Computed values

r²SCAN gives CaTeO4 (space group Pbcn) a crystallographic density Dx of 4.63 g/cm^3, an energy relative to competing phases of -49 meV per atom and a cohesive energy Ec of 4.58 eV per atom.

G0W0@r²SCAN gives Si3O6At (space group C2/m) a calculated Eg,dir − Eg (G0W0, no excitonic effects) of 0.00 eV.

Eliashberg theory (on r²SCAN's linear response, with PBEsol's spin-orbit correction) predicts that Li3PtGe2 (space group P-3m1) (spin-orbit: if heavy) has a coherence length ξ of the defect-free superconductor from r2SCAN, with any correction for spin-orbit interaction of 2315 nm and a λep⟨(ħω)²⟩ in r²SCAN, including any correction for spin–orbit coupling of 187 meV².

the Boltzmann equation for a metal (on r²SCAN's electron-phonon coupling, with PBEsol's spin-orbit correction) gives Mg3Ta5Au4 (space group P4/mmm) (spin-orbit: if heavy) an intrinsic (phonon-limited) resistivity ρe-ph at T = 300 K (r²SCAN plus SOC correction, if any) of 42.76 μΩ·cm, a phonon-limited resistivity at 300 K along the most conductive direction (r2SCAN, with any spin-orbit correction) of 32.59 μΩ·cm, a r2SCAN electrical resistivity anisotropy ratio (max/min, including any SOC correction) of 3.49, an electron mean free path λ at 300 K (r2SCAN, with any SOC correction) of 3.8 nm, a Drude relaxation time at 300 K (r2SCAN, with any spin-orbit correction) of 5.6 fs and a r2SCAN square-wire resistivity ρ (w = 8 nm, T = 300 K, any SOC correction included) of 41.6 μΩ·cm.

Boltzmann equation in the hybrid HSE06 predicts that CrVO4-type InPO4 (space group Cmcm) has a relative coherence contribution to the lattice thermal conductivity at 300 K (BTE, HSE06) of 2.35 %, a κph anisotropy ratio (max/min, 300 K, HSE06-BTE) of 1.57, a lowest principal lattice thermal conductivity (LTC) at 300 K from an HSE06 phonon BTE calculation of 7.42 W m-1 K-1, a mode-averaged phonon linewidth normalized by frequency at 300 K with the HSE06 hybrid functional of 1.8 % and an orientationally averaged κph at T = 300 K from the BTE with HSE06 force constants of 9.01 W m-1 K-1.

HSE gives Hf2IrCuGe2 (space group I-42d) (wavelength: 193) an index of refraction at λ = 193 nm (HSE06) of 2.12 and a HSE06 birefringence at 193 nm of 0.081.

r²SCAN gives ordered Mg0.5Cd0.5S (space group P-4m2) a highest principal lattice thermal conductivity (LTC) at 300 K from an r2SCAN phonon BTE calculation of 13.08 W m-1 K-1.

r²SCAN gives Ni3Rh8 (space group C2/m) a maximum local moment m_max of 0.96 Bohr magnetons, a magnetic polarization J of 0.00 T, an unsigned degree of spin polarisation at EF of 0.00 % and an energy by which FM order is favored over the best competing order of -4 meV per magnetic atom.

r²SCAN predicts that Na2IrTaO6 (space group P2_1/c) has a net magnetic moment μ of 0.20 μB per atom.

phonons at Γ and the response to a field (r²SCAN) predicts that In4S3 (space group Pnnm) (temperature: 600, bands: hse06, carriers: electrons, doping: 19) has a DC dielectric constant specified in the AMSET settings of 24.0 and an effective polar optical phonon energy of 19 meV.

r²SCAN+U gives the LiAlCr4O8 (100) surface (space group F-43m) (remark: may be polar) a surface energy σ of 1.49 J/m^2.

r²SCAN gives ThN2 (space group I4/mmm) an average volume per atom of 13.2 Å^3/atom.

r²SCAN+rVV10 gives Hg3W4Mo2Se12 (space group C2/m) a net magnetic moment μ of 0.00 μB per atom.

HSE predicts that Ag2SiS3 (space group Imm2) has a calculated electronic band gap of 1.62 eV.

r²SCAN+rVV10 predicts that Ba4PtBi2 (space group I-42d) has an E_form of -1.03 eV per atom.

r²SCAN predicts that Cu2BeSiSe4 (space group Pc) has an average volume per atom of 19.7 Å^3/atom.

GGA-PBEsol gives Mg3TaN3F (space group Pm-3m) a crystallographic density Dx of 6.46 g/cm^3, an energy relative to competing phases of 76 meV per atom and a total density of states (TDOS) at EF of 0.14 per eV per atom.

r²SCAN+rVV10 predicts that Cd4As2Br3 (space group Pa-3) has a crystallographic density Dx of 5.54 g/cm^3, an energy relative to competing phases of -11 meV per atom and a cohesive energy Ec of 2.38 eV per atom.

HSE predicts that GaAl4As5 (space group P3m1) has a calculated minimum direct energy gap of 2.11 eV, a calculated band gap with SOC of 2.00 eV, a crystallographic density Dx of 4.00 g/cm^3 and an energy relative to competing phases of 3 meV per atom.

PET-MAD, in a cluster expansion on structures that the potential relaxed and DFT didn't gives Ca3Ta2Nb4O12 (space group Pmm2) (pair: Nb Ta) (remark: not scaled to DFT) an antisite fraction at 1000 K (MLIP cluster expansion scaled to DFT) of 65.6 % and an E_ord (MLIP-CE, scaled to DFT) of -1 meV per atom.

r²SCANh gives SrGa2As2O (space group Pmn2_1) an average volume per atom of 21.6 Å^3/atom.

r²SCAN+U predicts that LiSr2UO4N (space group Cmme) has a position of the strongest infrared absorption line of 534 cm^-1, an integrated intensity of the strongest infrared band of 3458 km/mol per formula unit, a total IR intensity per unit volume of 68.29 km/mol per Å³, a relative contribution of the strongest band to the total infrared intensity of 37 % and a frequency of the highest optical mode at q = 0 neglecting LO–TO splitting of 781 cm^-1.

rev-vdW-DF2 gives rhombohedral WS2 a net magnetic moment μ of 0.00 μB per atom.

r²SCAN gives the MnAlGe (100) surface (space group Imm2) a surface energy σ of 1.14 J/m^2.